Formula, Space group, Theory, Lowest E_f (antisite pair) [eV]
Ga3Mn5, Cmmm, DFT (r2SCAN), 0.05